Mg6Sn2N (space group Fm-3m); r²SCAN; D(E_F) 0.36 per eV per atom
Mn5P2Si (space group Immm, No. 71); r²SCAN; D(E_F) 0.52 per eV per atom
Ti2In5 (space group P4/mbm); r²SCAN; D(E_F) 0.37 per eV per atom
Co5Ga4Ge (space group P4/mmm, No. 123); r²SCAN; D(E_F) 0.34 per eV per atom
AgSn4Te5 (space group I4/mmm, No. 139); r²SCAN+rVV10; D(E_F) 0.42 per eV per atom
CuAu6Al2 (space group Fmmm); r²SCAN; D(E_F) 0.27 per eV per atom
Ag4Al2Sr3 (space group C2/m, No. 12); r²SCAN; D(E_F) 0.54 per eV per atom
CeMgSn2 (space group I-42m, No. 121); r²SCAN; D(E_F) 0.23 per eV per atom
CrS6V3 (space group P6_322, No. 182); r²SCAN; D(E_F) 0.077 per eV per atom
Co2Ni3Pt3 (space group Immm, No. 71); r²SCAN; D(E_F) 0.86 per eV per atom
GaMo8Nb2 (space group C2/m, No. 12); r²SCAN; D(E_F) 0.64 per eV per atom
Al2Cu6Zn (space group C2/c, No. 15); r²SCAN; D(E_F) 0.22 per eV per atom